When CH3Cl adsorbed on Al-terminated θ-CuAl2(001) is calculated with optB88-vdW//rev-vdW-DF2 (remark: the same calculation in rev-vdW-DF2 missed its lab check), the adsorption energy (negative values indicate binding) is -0.36 eV and the formation energy referenced to gas-phase CH4, HCl and H2 is 0.47 eV.